Calculated properties

Zr3VO (space group No. 63) (magnetic moments reversed on every other (001) plane) was studied in LDA, where its density of states within about 0.2 eV of the Fermi energy equals 1.184 states/eV per atom and its largest single-site spin moment (m_max) equals 0.800 μ_B.
Hf2TiW3C2 (space group No. 156) ((0001) in-plane biaxial strain of +0.75%) was studied in PBEsol, where its density of states within about 0.2 eV of the Fermi energy equals 0.953 states/eV per atom, its strain-induced change in total energy equals 1.761 meV per atom and its average in-plane normal stress (+ tensile, − compressive) equals 2.808 GPa.
Within TM, UCuGa (space group No. 194) is found to have a density of states within about 0.2 eV of the Fermi energy of 1.328 states/eV per atom, a spin polarization ratio near the Fermi energy of 53.48 % and a largest single-site spin moment (m_max) of 2.484 μ_B.
Ru3CoAl4 (space group No. 139) (+1.5% (110) biaxial strain, out-of-plane dimension fixed) was studied in r2SCAN, where its density of states within about 0.2 eV of the Fermi energy equals 0.628 states/eV per atom, its strain-induced change in total energy equals 8.427 meV per atom and its average in-plane normal stress (+ tensile, − compressive) equals 6.984 GPa.
Within PBEsol, CrMoSi3C5 (space group R3m) is found to have a density of states within about 0.2 eV of the Fermi energy of 0.176 states/eV per atom, a spin polarization ratio near the Fermi energy of 18.42 % and a largest single-site spin moment (m_max) of 1.936 μ_B.
ZrAu3 (space group Pmmn) (+1.5% biaxial strain in the (010) plane) was studied in OFR2, where its density of states within about 0.2 eV of the Fermi energy equals 0.525 states/eV per atom.
Pt3Ni3Mg2 (space group No. 47) (at the lattice parameters of Pt3Ni3Zn2) was studied in mBEEF, where its density of states within about 0.2 eV of the Fermi energy equals 0.538 states/eV per atom, its spin polarization ratio near the Fermi energy equals -47.18 % and its largest single-site spin moment (m_max) equals 0.800 μ_B.
TaRhAuZn (space group I-4m2) was studied in SCAN, where its density of states within about 0.2 eV of the Fermi energy equals 0.938 states/eV per atom and its Fermi velocity averaged over the Fermi surface equals 2.389 10⁵ m/s.
SrLuFe2O5 (space group No. 123) was studied in WC, where its density of states within about 0.2 eV of the Fermi energy equals 0.437 states/eV per atom, its spin polarization ratio near the Fermi energy equals -40.35 % and its largest single-site spin moment (m_max) equals 3.045 μ_B.
Within HSE06+D3(BJ), InNbS3 (space group No. 11) (at the lattice parameters of AuNbS3) is found to have a density of states within about 0.2 eV of the Fermi energy of 0.217 states/eV per atom.
WPdNi2Ge2 (space group No. 99) was studied in LDA, where its density of states within about 0.2 eV of the Fermi energy equals 0.765 states/eV per atom.
Within r2SCAN, A15 V3Pd is found to have a density of states within about 0.2 eV of the Fermi energy of 1.502 states/eV per atom, a VRH shear modulus G of 88.80 GPa, a VRH-averaged elastic modulus E of 233.9 GPa, a stiffness matrix element C11 of 384.7 GPa, a stiffness matrix element C12 of 126.9 GPa and a stiffness matrix element C44 of 68.94 GPa.
Within HSE12s, Mg2PtPd3 (space group Cmmm) (+2.25% biaxial strain in the (001) plane, other dimensions held) is found to have a density of states within about 0.2 eV of the Fermi energy of 0.274 states/eV per atom, a strain-induced change in total energy of 12.28 meV per atom and an average in-plane normal stress (+ tensile, − compressive) of 5.376 GPa.
FeHf2Si2 (space group No. 71) was studied in LDA, where its density of states within about 0.2 eV of the Fermi energy equals 0.618 states/eV per atom.
Within WC, In2Al7 (space group No. 162) is found to have a density of states within about 0.2 eV of the Fermi energy of 0.380 states/eV per atom.
CaAu5Si2 (space group No. 71) ([010] axis strained uniaxially by -0.5%) was studied in LDA, where its density of states within about 0.2 eV of the Fermi energy equals 0.313 states/eV per atom.
Within LDA, FeTe5 (space group No. 65) is found to have a density of states within about 0.2 eV of the Fermi energy of 0.935 states/eV per atom, a spin polarization ratio near the Fermi energy of -41.85 %, a largest single-site spin moment (m_max) of 1.599 μ_B and an orbital magnetic moment μL of the most magnetic species of 0.200 μ_B.
Within PBEsol, LaY3Co2In2 (space group No. 8) ((001) in-plane biaxial strain of -1%) is found to have a density of states within about 0.2 eV of the Fermi energy of 0.780 states/eV per atom, a strain-induced change in total energy of 1.572 meV per atom and an average in-plane normal stress (+ tensile, − compressive) of -0.997 GPa.
U2Ir2Ga (space group No. 127) was studied in rMS-RPBEl, where its density of states within about 0.2 eV of the Fermi energy equals 1.730 states/eV per atom, its spin polarization ratio near the Fermi energy equals 25.57 % and its largest single-site spin moment (m_max) equals 0.253 μ_B.
Ba2Rh2Zn (space group No. 166) was studied in r2SCAN, where its density of states within about 0.2 eV of the Fermi energy equals 0.679 states/eV per atom.
layered perovskite Sr2RuO4 (external pressure of 5 GPa) was studied in r2SCAN, where its density of states within about 0.2 eV of the Fermi energy equals 0.463 states/eV per atom.
Hf6CuTe2 (space group P-62m) was studied in PBEsol, where its density of states within about 0.2 eV of the Fermi energy equals 0.461 states/eV per atom.
Within PBEsol, Co4AgRu5 (space group No. 123) ([100] axis strained uniaxially by -1%) is found to have a density of states within about 0.2 eV of the Fermi energy of 1.259 states/eV per atom, a spin polarization ratio near the Fermi energy of -4.45 %, a largest single-site spin moment (m_max) of 0.851 μ_B, a strain-induced change in total energy of 1.381 meV per atom and a uniaxial tensile stress (negative in compression) of -3.467 GPa.
Within optB86b-vdW, Nb3W2Mo2 (space group No. 166) is found to have a density of states within about 0.2 eV of the Fermi energy of 0.525 states/eV per atom.
CoIr3 (space group No. 221) (+2.4% (001) biaxial strain, out-of-plane dimension fixed) was studied in r2SCAN+rVV10, where its density of states within about 0.2 eV of the Fermi energy equals 1.485 states/eV per atom, its Fermi velocity averaged over the Fermi surface equals 3.858 10⁵ m/s, its strain-induced change in total energy equals 36.09 meV per atom and its average in-plane normal stress (+ tensile, − compressive) equals 17.20 GPa.
Within HSE06, Sc4SnSe3 (space group No. 65) (-2.25% (010) biaxial strain, out-of-plane dimension fixed) is found to have a density of states within about 0.2 eV of the Fermi energy of 0.293 states/eV per atom, a strain-induced change in total energy of 15.63 meV per atom and an average in-plane normal stress (+ tensile, − compressive) of -5.565 GPa.
Within PBEsol, Pt2Ni3Ge4 (space group No. 156) is found to have a density of states within about 0.2 eV of the Fermi energy of 0.471 states/eV per atom, a VRH shear modulus G of 51.73 GPa, a VRH-averaged elastic modulus E of 140.6 GPa, a stiffness matrix element C11 of 225.7 GPa, a stiffness matrix element C12 of 138.8 GPa and a stiffness matrix element C13 of 125.1 GPa.
Within r2SCAN+rVV10, Pd6Cu2B (space group No. 225) ((001) in-plane biaxial strain of +1%) is found to have a density of states within about 0.2 eV of the Fermi energy of 0.504 states/eV per atom.
body-centered cubic Mo (-2.25% (111) biaxial strain, out-of-plane dimension fixed) was studied in TPSS, where its density of states within about 0.2 eV of the Fermi energy equals 0.591 states/eV per atom and its Fermi velocity averaged over the Fermi surface equals 8.312 10⁵ m/s.
Within PBEsol, Cd2SnCuO4 (space group No. 44) is found to have a density of states within about 0.2 eV of the Fermi energy of 0.254 states/eV per atom.
Within BEEF-vdW, La2Ir5PtCd (space group No. 8) (external pressure of 5 GPa) is found to have a density of states within about 0.2 eV of the Fermi energy of 0.915 states/eV per atom.
Within SCAN, Co2GaGe (space group No. 225) is found to have a density of states within about 0.2 eV of the Fermi energy of 0.325 states/eV per atom, a Fermi velocity averaged over the Fermi surface of 6.254 10⁵ m/s, a spin polarization ratio near the Fermi energy of 22.11 % and a largest single-site spin moment (m_max) of 0.821 μ_B.